Crystal & Space group & Functional & Result \\
\hline
(100) tetragonal KPt$_{4}$Ge$_{2}$ surface & P4$_{2}$/mnm, no. 136 & r²SCAN+rVV10 & γ$_{surf}$ 1.13 J m-2 \\
cubic CaPtSi & P2$_{1}$3, no. 198 & r2SCAN & mean atomic volume 21.3 Å^3/atom \\
monoclinic CsY$_{3}$Cu$_{2}$Te$_{6}$ & C2/m, no. 12 & r²SCAN+rVV10 & D$_{calc}$ 5.53 g/cm³; energy relative to competing phases 11 meV atom⁻¹; cohesive energy 4.35 eV per atom \\
orthorhombic TiNbMo & Fmm2, no. 42 & r2SCAN & net magnetization 0.00 Bohr magnetons per atom \\